Simulation summary

r²SCAN gives trigonal N1 Sn2 Ti6 (P-3m1, No. 164) a magnitude of the Ti spin magnetic moment with spin-orbit coupling of 0.23 μB.
r²SCAN predicts that orthorhombic Cr1 Ni1 Pt1 Rh1 (Pmmm, No. 47) has a magnitude of the Cr spin magnetic moment with spin-orbit coupling of 2.83 μB, a magnitude of the Ni spin magnetic moment with spin-orbit coupling of 0.83 μB, a magnitude of the Rh spin magnetic moment with spin-orbit coupling of 0.51 μB, a magnitude of the Pt spin magnetic moment with spin-orbit coupling of 0.22 μB and a net spin magnetic moment including spin–orbit interaction of 1.47 μB per formula unit.